DFT results

HfSnS4 (space group R3m) by HSE06+D3(BJ) → calculated E_g 0.9 eV
Ag3As11 (space group Cm), biaxial ε_∥ = +1%, (001) plane by HSE → calculated E_g 0.9 eV